Computed values

magnesium oxide (Fm-3m, cubic), PKA on the O sublattice, one simulation of a primary knock-on atom with 6 bonds to magnesium, 0 K cell of 184 atoms, launched with 67.5 eV roughly 3° off [111] and 53° from head-on toward a bonded neighbor, launch line passing 0.2 Å from the magnesium atom 3.6 Å ahead; r2SCAN molecular dynamics; recoil atom kinetic energy after 313.99 fs: 0.13 eV
SiGe (F-43m, cubic), PKA on the Ge sublattice, 17.2 eV PKA bonded to 4 Si, 144-atom supercell, 0 K, recoil along [-0.08 -1 -0.75], 33° from the direction to a bonded neighbor, impact parameter 0.6 Å relative to the Ge atom 3.9 Å ahead, single trajectory; r2SCAN molecular dynamics; recoil atom kinetic energy after 663.88 fs: 0.25 eV
silicon (Fd-3m, cubic), PKA on the Si sublattice, single 22.6 eV recoil along [-1 0.19 0] in a 144-atom cell at 0 K, 4-fold Si coordination, launched 47° from the vector to a bonded neighbour, initial line of flight passing 1.5 Å from the Si atom 4.3 Å ahead; r2SCAN molecular dynamics; recoil atom kinetic energy after 3.64 fs: 21.27 eV; recoil atom kinetic energy after 5.51 fs: 19.80 eV; recoil atom kinetic energy after 7.46 fs: 18.11 eV; recoil atom kinetic energy after 11.63 fs: 15.42 eV; recoil atom kinetic energy after 17.2 fs: 14.42 eV; recoil atom kinetic energy after 25.25 fs: 12.50 eV
silicon carbide (F-43m, cubic), PKA on the C sublattice, 27.1 eV PKA bonded to 4 Si, 184-atom supercell, 0 K, recoil along [0.75 0.4 1], 54° from the direction to a bonded neighbor, impact parameter 1.0 Å relative to the C atom 2.9 Å ahead, single trajectory; r2SCAN molecular dynamics; recoil atom kinetic energy after 23.74 fs: 5.94 eV; recoil atom kinetic energy after 36.39 fs: 1.89 eV; recoil atom kinetic energy after 55.94 fs: 0.30 eV; recoil atom kinetic energy after 82.42 fs: 0.50 eV; recoil atom kinetic energy after 121.81 fs: 0.82 eV; recoil atom kinetic energy after 181.83 fs: 0.57 eV
aluminum nitride (P6$_3$mc, hexagonal), PKA on the N sublattice, wurtzite lattice, 4 Al nearest neighbours, simulation cell of 192 atoms at 0 K, initial velocity at roughly 3° to [11-20] and 38° to the direction towards a bonded neighbour, along a line passing 0.2 Å from the N atom 3.1 Å in front, a single 20.6 eV recoil event; r2SCAN molecular dynamics; recoil atom kinetic energy after 2.7 fs: 18.28 eV; recoil atom kinetic energy after 3.41 fs: 16.91 eV; recoil atom kinetic energy after 5.75 fs: 12.08 eV; recoil atom kinetic energy after 8.47 fs: 10.33 eV; recoil atom kinetic energy after 12.34 fs: 8.34 eV; recoil atom kinetic energy after 18.09 fs: 5.64 eV
silicon nitride, PKA on the Si sublattice, β-Si$_3$N$_4$ structure, PKA coordinated by 4 N, 182-atom supercell, 0 K, recoil away from a bonded neighbor ~3° off that bond axis, 68° from the direction to a bonded atom, 87° from the c axis, impact parameter 1.4 Å with the N atom 4.8 Å ahead, single trajectory at a PKA energy of 39.1 eV; r2SCAN molecular dynamics; recoil atom kinetic energy after 3.43 fs: 36.43 eV; recoil atom kinetic energy after 4.82 fs: 35.11 eV; recoil atom kinetic energy after 7.68 fs: 32.88 eV; recoil atom kinetic energy after 11.39 fs: 29.64 eV; recoil atom kinetic energy after 16.1 fs: 25.04 eV; recoil atom kinetic energy after 24.9 fs: 17.08 eV
alumina, PKA on the O sublattice, corundum structure, PKA coordinated by 4 Al, 190-atom supercell at 0 K, recoil direction [-0.57 1 -0.43 -0.25], 48° from the direction to a bonded neighbor, impact parameter 1.1 Å with the O atom 4.5 Å ahead, single trajectory, PKA energy 32.6 eV; r2SCAN molecular dynamics; recoil atom kinetic energy after 2.84 fs: 29.64 eV; recoil atom kinetic energy after 3.99 fs: 27.04 eV; recoil atom kinetic energy after 5.77 fs: 22.16 eV; recoil atom kinetic energy after 8.39 fs: 15.42 eV; recoil atom kinetic energy after 12.33 fs: 11.25 eV; recoil atom kinetic energy after 19.06 fs: 9.02 eV
gallium arsenide (F-43m, cubic), PKA on the As sublattice, single 15.7 eV recoil along [0.17 -1 0.01] in a 144-atom cell at 0 K, 4-fold Ga coordination, launched 48° from the vector to a bonded neighbour, initial line of flight passing 1.6 Å from the Ga atom 4.4 Å ahead; r2SCAN molecular dynamics; recoil atom kinetic energy after 59.62 fs: 4.32 eV; recoil atom kinetic energy after 91.76 fs: 1.23 eV; recoil atom kinetic energy after 133.45 fs: 0.50 eV; recoil atom kinetic energy after 200.95 fs: 0.63 eV; recoil atom kinetic energy after 305.5 fs: 0.25 eV; recoil atom kinetic energy after 455.5 fs: 0.36 eV
HfO2, recoiling Hf atom, monoclinic baddeleyite structure, axes a < b < c, β = 99°, bonded to 7 O, 192-atom cell at 0 K, kicked about 3° off [100], 33° from pointing at a bonded neighbour, on a line that passes 1.1 Å from the O atom 1.7 Å ahead, one trajectory after a recoil of 14.3 eV; r2SCAN molecular dynamics (remark: may be off, as a trajectory didn't conserve energy well); recoil atom kinetic energy after 8.04 fs: 13.00 eV; recoil atom kinetic energy after 14.18 fs: 10.57 eV; recoil atom kinetic energy after 21.07 fs: 7.99 eV; recoil atom kinetic energy after 28.29 fs: 5.98 eV; recoil atom kinetic energy after 43.29 fs: 2.87 eV; recoil atom kinetic energy after 62.04 fs: 1.74 eV
C (Fd-3m), recoiling C atom, bonded to 4 C, 184-atom cell at 0 K, kicked along [-1 -0.52 -0.09], 43° from pointing at a bonded neighbour, on a line that passes 0.8 Å from the C atom 2.4 Å ahead, one trajectory after a recoil of 39.1 eV; r2SCAN molecular dynamics; recoil atom kinetic energy after 24.57 fs: 0.27 eV; recoil atom kinetic energy after 36.2 fs: 0.51 eV; recoil atom kinetic energy after 54.22 fs: 0.66 eV; recoil atom kinetic energy after 81.01 fs: 0.30 eV; recoil atom kinetic energy after 122.18 fs: 0.51 eV; recoil atom kinetic energy after 180.42 fs: 0.63 eV